r2SCAN ΔSCF on r2SCAN+rVV10 geometries gives a Cl atom (bonded to W; Cl-W 2.26 Å) of intact adsorbed WOCl4 on Ir(111)-(2×2) with 0.25 ML of O in fcc sites (coverage 0.98 × 10¹⁴ cm⁻²) (remark: not checked against measurements; partly dissociated, with a bond stretched by over 18%; at best metastable, as a reacted form is lower; a bond of the surface opens) a Cl 2p3/2 BE shift (after adding the work function of the surface without adsorbates, reference: Cl attached to W in WOCl₄ vapor) of -2.14 eV, a Cl 2p3/2 BE shift, initial-state part (adsorbate-free surface WF added, reference: Cl bonded to W in gas-phase WOCl₄) of -0.49 eV and a Cl 2p3/2 BE shift due to final-state effects, referenced to Cl bound to W in WOCl₄ vapor (WF of the adsorbate-free surface added to the BE) of -1.65 eV.
r2SCAN ΔSCF on r2SCAN+rVV10 geometries gives a Cl atom (in Cl4Si2; bonded to Si; accepting an H bond from O; one of 3 alike) of the adsorbed product of the step O-H* + O-Si(SiCl3)Cl2* → (O)2Si(SiCl3)Cl* + HCl (earlier: Si2Cl6 binds at O-H and loses Cl as HCl; SiCl3 = trichlorosilyl) on hydroxylated α-Al2O3(0001), with 15.3 bridging OH per nm² (coverage 0.73 per nm²) (remark: not checked against measurements; the product may have lower forms) a Cl 2p3/2 binding energy shift relative to Cl bonded to Si in gas-phase Si₂Cl₆ of -2.07 eV, a Cl 2p3/2 binding-energy shift excluding final-state relaxation, relative to Cl bound to Si in gaseous Si₂Cl₆ of -1.22 eV and a final-state term of ΔBE(Cl 2p3/2) vs. gas-phase Si₂Cl₆ (reference Cl bonded to Si) of -0.85 eV.
RPBE ΔSCF on r2SCAN+rVV10 geometries gives a Cl atom (in Cl2OW; bonded to W) of reacted WOCl4 (split into Cl2OW (on Rh) and 2 × Cl (on Rh)) on uncovered (111) face of rhodium (coverage 1.01 × 10¹⁴ cm⁻²) (remark: not checked against measurements; other products may be lower) a Cl 2p3/2 BE shift (after adding the work function of the surface without adsorbates, reference: Cl attached to W in WOCl₄ vapor) of -2.21 eV.
HSE06 ΔSCF on r2SCAN+rVV10 geometries predicts that a Cl atom (in Cl4Ta; bonded to Ta; one of 2 alike) of the adsorbed product of the step O-H* + TaCl5 → O-TaCl4* + HCl on amorphous HfO2 with 6.7 OH per nm² (coverage 0.84 per nm²) (remark: not checked against measurements; one small patch, and a learned potential made the glass; the product may have lower forms) has a Cl 2p3/2 binding energy shift with respect to the mean Cl bonded to Ta in the free TaCl₅ molecule (5 atoms) of -2.48 eV.
PBEsol ΔSCF on r2SCAN+rVV10 geometries gives a Cl atom (bonded to Ti of the surface; one of 3 alike) of reacted InCl3 (split into In (on Si) and 3 × Cl (on Ti)) on bare C54-TiSi2(001) (coverage 0.64 per nm²) (remark: not checked against measurements; the thin slab distorts; the surface is metastable, as it has a lower form; other products may be lower) a Cl 2p3/2 BE shift (after adding the work function of the surface without adsorbates, reference: Cl attached to In in InCl₃ vapor) of -3.70 eV.
RPBE ΔSCF on r2SCAN+rVV10 geometries gives a Cl atom (in Cl4Ta; bonded to Ta, and to Ti of the surface; one of 4 alike) of the adsorbed product of the step TaCl5 → TaCl4* + Cl* on pristine TiN(100) (coverage 0.86 × 10¹⁴ cm⁻²) (remark: not checked against measurements; the product may have lower forms) a ΔEB(Cl 2p3/2) + Φ(adsorbate-free surface), relative to the average over 5 Cl bonded to Ta in gaseous TaCl₅ of -3.77 eV.
PBEsol ΔSCF on r2SCAN+rVV10 geometries gives a Cl atom (bonded to Hf; one of 4 alike) of intact adsorbed HfCl4 on (101) facet of SiO₂ in the α-cristobalite phase capped with 4.9 OCH₃ per nm² (coverage 0.61 × 10¹⁴ cm⁻²) (remark: not checked against measurements) a Cl 2p3/2 binding energy shift relative to Cl bonded to Hf in gas-phase HfCl₄ of -3.09 eV.
r2SCAN ΔSCF on r2SCAN+rVV10 geometries gives a Cl atom (in Cl4Ta; bonded to Ta; one of 2 alike) of reacted TaCl5 (split into Cl4Ta (on In and O) and Cl (on In)) on In₂O₃(111) (bixbyite, clean surface) (coverage 0.56 × 10¹⁴ cm⁻²) (remark: not checked against measurements; other products may be lower) a Cl 2p3/2 binding energy shift with respect to the mean Cl bonded to Ta in the free TaCl₅ molecule (5 atoms) of -2.14 eV, a ΔBE_i(Cl 2p3/2) vs. gas-phase TaCl₅ (Cl bonded to Ta), mean over 5 such atoms of -1.23 eV and a final-state relaxation contribution to the Cl 2p3/2 core-level binding-energy shift vs. gaseous TaCl₅ (Cl bonded to Ta, mean over 5 such atoms) of -0.91 eV.
HSE06 ΔSCF on r2SCAN+rVV10 geometries predicts that a Cl atom (bonded to Si, and to Zn of the surface) of intact adsorbed SiMe3Cl on fluorinated wurtzite ZnO(10-10), with 11.9 F per nm² (coverage 0.75 per nm²) (remark: not checked against measurements; the surface is metastable, as it has a lower form; at best metastable, as a reacted form is lower; a bond of the surface opens) has a shift in chlorine 2p3/2 binding energy from that of chlorine bonded to silicon in trimethylchlorosilane (TMCS) vapor of 1.49 eV.
r2SCAN ΔSCF on r2SCAN+rVV10 geometries gives a Cl atom (bonded to Nb; Cl-Nb 2.27 Å) of intact adsorbed NbCl5 on Si(100)-(2×1):H,OH with one of each on every dimer and all OH along the same edge of the row (coverage 0.85 × 10¹⁴ cm⁻²) (remark: not checked against measurements; the surface is metastable, as it has a lower form; less sure, as electrons probably drifted into a level that the hole pulls down) a Cl 2p3/2 binding energy shift with respect to the mean Cl bonded to Nb in the free NbCl₅ molecule (5 atoms) of -2.10 eV and a final-state relaxation contribution to the Cl 2p3/2 core-level binding-energy shift vs. gaseous NbCl₅ (Cl bonded to Nb, mean over 5 such atoms) of -1.53 eV.
PBEsol ΔSCF on r2SCAN+rVV10 geometries gives a Cl atom (in Cl3Ti; bonded to Ti, and to Al of the surface; one of 2 alike) of the adsorbed product of the step TiCl4 → TiCl3* + Cl* on bare Al(111) (coverage 0.91 per nm²) (remark: not checked against measurements; the product may have lower forms) a Cl 2p3/2 BE shift (after adding the work function of the surface without adsorbates, reference: Cl attached to Ti in TiCl₄ vapor) of -2.92 eV.
r2SCAN ΔSCF on r2SCAN+rVV10 geometries predicts that a Cl atom (in Cl3Ta; bonded to Ta, and to Si of the surface) of reacted TaCl5 (split into Cl3Ta (on Co and Si), Cl (on Si) and Cl (on Co and Si)) on pristine CoSi₂(111) terminated by a complete Si–Co–Si triple layer (coverage 0.91 × 10¹⁴ cm⁻²) (remark: not checked against measurements; other products may be lower) has a ΔEB(Cl 2p3/2) + Φ(adsorbate-free surface), relative to the average over 5 Cl bonded to Ta in gaseous TaCl₅ of -2.05 eV, an initial-state part of the Cl 2p3/2 shift (relative to Cl bonded to Ta in gaseous TaCl5, a mean over 5 such atoms, after adding the adsorbate-free surface's work function) of 0.31 eV and a final-state (screening) part of the Cl 2p3/2 shift (relative to Cl bonded to Ta in gaseous TaCl5, a mean over 5 such atoms, after adding the adsorbate-free surface's work function) of -2.36 eV.